DFT results

When the reaction N-H* + Hf(OtBu)4 → N-Hf(OtBu)3* + tBuOH (Hf(OtBu)4 = tetrakis(tert-butoxo)hafnium) at a full inhibitor layer of acetylacetone (enol) (bound by Hacac + NH2* → C5H7O2* + NH3; 3.4 per nm²), less one molecule per cell, on amorphous Si$_3$N$_4$ film surface with NH$_2$ and NH site densities of 4.3 and 4.3 nm⁻², respectively (in-plane cell area 1.16 nm², pressure of the gas 10 Pa) is calculated with transition-state theory on r2SCAN+rVV10 (remark: not checked against measurements; a higher saddle may lie on the way; crowded by its periodic images; its edge-sharing tetrahedra may be unusually reactive; one patch of a glass that a learned potential made; the slab has a lower form; with estimated vibrations), the Arrhenius activation energy of the reaction from the adsorbed state (250 °C) is 4.01 eV, the log10 of the prefactor of the reaction from the adsorbed state in s⁻¹ (250 °C) is 13.1 and the log10 of the rate constant of the reaction from the adsorbed state in s⁻¹ (250 °C) is -25.6.
When the reaction ethanedithiol → C2H5S2* + H* (by S-H scission, opening one of the surface's Si-O bonds; ethanedithiol = 1,2-ethanedithiol) on methylated amorphous SiO$_2$ with 2.8 Si-CH$_3$/nm² and 1.4 OH/nm² (model of SiOCH) (in-plane cell area 1.45 nm², pressure of the gas 10 Pa) is calculated with transition-state theory on HSE06-D3(BJ)//r2SCAN+rVV10 (remark: r2SCAN+rVV10 missed its lab check on sticking probabilities; one patch of a glass that a learned potential made; the slab may have a lower form), the Arrhenius activation energy of the reaction from the adsorbed state (250 °C) is 1.37 eV, the log10 of the rate constant of the reaction from the adsorbed state in s⁻¹ (250 °C) is -1.4, the log10 of the reverse rate constant in s⁻¹ (250 °C) is 4.1 and the log10 of the forward rate per site in s⁻¹, ignoring the reverse reaction (250 °C) is -5.4.
When the reaction HfCp2Me2 → C12H15Hf* + H* (by C-H scission; HfCp2Me2 = bis(cyclopentadienyl)dimethylhafnium) on clean W(110) surface (in-plane cell area 1.13 nm², pressure of the gas 10 Pa) is calculated with transition-state theory on optB88-vdW//r2SCAN+rVV10 (remark: r2SCAN+rVV10 missed its lab check on sticking probabilities; a higher saddle may lie on the way; a lower path may exist; the adsorbed molecule has a nearly broken bond; with estimated vibrations), the Arrhenius activation energy of the reaction from the adsorbed state (250 °C) is 2.21 eV and the log10 of the rate constant of the reaction from the adsorbed state in s⁻¹ (250 °C) is -7.9.